## lithium aluminum selenide (I4̄2d), -2.4% strain along [100], no Poisson relaxation
SCAN results
mean electron effective mass: 0.39 m_e

## PdAu2Sn4 (R-3m)
r2SCAN meta-GGA results
formation energy: -0.19 eV/atom

## Al₂BaO₈Sn₂ (P3̄)
rigid-ion Morse (force field) results
shear modulus (Hill average): 24.33 GPa
Young's modulus (Hill average): 64.66 GPa
elastic constant C11: 110.2 GPa
elastic constant C12: 58.21 GPa
elastic constant C13: 40.07 GPa
elastic constant C33: 81.97 GPa

## MoPt2 (Immm), at 8 GPa
rev-vdW-DF2 results
density of states within about 0.2 eV of the Fermi level: 0.592 states/eV per atom
mean Fermi velocity: 5.516 10⁵ m/s

## Co₄Ga₃Ge (R3̄m), cell parameters taken from Co₄Ga₃Sn
PBEsol+DMFT results
largest lasting moment of a d shell in the paramagnet: 0.376 μB
largest instantaneous moment of a d shell: 1.409 μB
mass enhancement of the quasiparticles: 1.704

## CaLa2HfO6 (R-3)
DD-r²SCANH results
calculated smallest direct gap: 7.069 eV
median energy of the optical transitions: 11.11 eV

## Ru3Co4Ga (P4/mmm), on the lattice of Fe3Co4Ga
r2SCAN meta-GGA results
density of states within about 0.2 eV of the Fermi level: 0.690 states/eV per atom
spin polarisation near the Fermi level: -21.88 %
largest spin moment on one atom: 1.791 μB

## Cu₂MgTe₄Ti (I4̄)
HSE06 hybrid DFT results
volume: 28.9 Å³/atom

## CaCuFeGe2 (I-4m2), +1.2% biaxial strain in the (001) plane
r2SCAN meta-GGA results
remark: not the ground state
density of states within about 0.2 eV of the Fermi level: 0.469 states/eV per atom
spin polarisation near the Fermi level: -29.12 %
largest spin moment on one atom: 2.749 μB
energy relative to the unstrained cell: 0.667 meV/atom
mean in-plane stress, positive in tension: 0.796 GPa

## Li2TaBiO6 (R3)
SevenNet-0 (machine-learned potential) results
remark: without LO-TO splitting
highest zone-center phonon frequency: 728 cm-1

## CS₁₄ (R3̄m), at a pressure of 4.5 GPa
HSE06+D3(BJ) results
remark: without LO-TO splitting
highest zone-center phonon frequency: 1564 cm-1

## Cu₂Se₂Sr (P3̄m1)
HSE03 results
mean electron effective mass: 0.15 m_e

## Mg2SbN3 (C2/c)
r2SCAN meta-GGA results
bulk modulus: 137 GPa

## Pd2AuAgSn4 (P-3m1), +0.5% uniaxial strain along [0001]
PET-OMat-S (machine-learned potential) results
volume: 22.4 Å³/atom

## Zr3Mo3Ge2Si (P-62m), on the lattice of Zr3Ru3Ge2Si
r2SCAN meta-GGA results
mean distance to the nearest neighbour: 2.597 Å
mean distance from the Mo site to its 12 nearest neighbours: 2.837 Å

## HfLaO₆P (P312), cell parameters taken from LaHfSbO₆
SCAN results
hole mass (harmonic mean over directions): 3.679 m_e